First-principles data

hexagonal C4NNb5 (P-6m2)
functional: r2SCAN with the coupling to phonons
γ (r2SCAN): 11.06 mJ/(mol K²)